Calculated properties

| compound | space group | case | method | result |
|---|---|---|---|---|
| In3Y4BN8 | P3m1, #156 | at 5 GPa | PBE0 | calculated VBM–CBM gap 1.92 eV |
| MnNiZn6 | I4/mmm | at 6 GPa | r2SCAN | V/N 12.6 Å3/atom |
| CdIrNiGa | F-43m, #216 | - | PBEsol | electronic density of states near the Fermi level (within about 0.2 eV) 0.501 states/eV per atom; average v_F 5.026 10⁵ m/s; single-crystal elastic constant C11 174.4 GPa; single-crystal elastic constant C12 193.6 GPa; single-crystal elastic constant C44 48.79 GPa |
| SnPbGe2 | Cm, #8 | - | r2SCAN | ρ 6.478 g/cm^3; average nearest-neighbour interatomic distance 2.682 Å |